DFT results

[r²SCAN] Ca3PbS4 in Pmmm: electron mass (along a) = 0.43 m_e, electron mass (along c) = 0.46 m_e, electron mass (along b) = 0.78 m_e
[r2SCAN+U] monoclinic Cs2Li2NiF6 in C2/m: electron mass (normal to the bc plane) = 4.2 m_e, electron mass (along b) = 33 m_e, electron mass (along c) = 45 m_e
[r2SCAN+rVV10] monoclinic Tl2PaSb2S6 in C2/m: electron mass (at 19° from a) = 0.36 m_e, electron mass (at 19° from the normal to the ab plane) = 1.1 m_e, electron mass (along b) = 1.7 m_e
[r2SCAN+rVV10] Cs3As2Br6Cl3 in P-3m1: electron mass (in the ab plane) = 0.36 m_e, electron mass (along c) = 0.46 m_e
[r2SCAN+rVV10] monoclinic Al2Se3 in Cc: electron mass (along [101]) = 0.27 m_e, electron mass (along b) = 0.48 m_e, electron mass (along [10−1]) = 0.58 m_e
[r2SCAN+rVV10] tetragonal CeYO2Br2 in P4mm: electron mass (in the ab plane) = 1.7 m_e
[r2SCAN+rVV10] trigonal ordered CaI0.5Br1.5 in P-3m1: electron mass (in the ab plane) = 0.77 m_e, electron mass (along c) = 2.3 m_e
[r2SCAN+rVV10] tetragonal Cs7O2Br3 in I4/mmm: electron mass (in the ab plane) = 0.40 m_e, electron mass (along c) = 0.48 m_e
[r2SCAN+rVV10] C3H3Cu3I3N3 in Pnma: electron mass (along b) = 3.3 m_e, electron mass (along a) = 8.4 m_e, electron mass (along c) = 9.2 m_e
[r²SCAN] orthorhombic Cs2LiLa(BO3)2 in Pbcm: electron mass (along c) = 1.2 m_e, electron mass (along a) = 1.3 m_e, electron mass (along b) = 1.7 m_e
[r²SCAN] monoclinic Li3RaP2 in C2/m: electron mass (along c) = 0.35 m_e, electron mass (along b) = 0.72 m_e, electron mass (normal to the bc plane) = 3.7 m_e
[r²SCAN] trigonal AgMgIrF6 in P-31c: electron mass (in the ab plane) = 0.63 m_e, electron mass (along c) = 0.61 m_e